| Formula | Space group | Theory | net spin moment [Bohr magnetons per atom] |
|---|---|---|---|
| ZnSc₅ | C2/m | r2SCAN | 0.0 |
| NpMg₃Rb₂F₁₂ | R-3m | r2SCAN | 0.2 |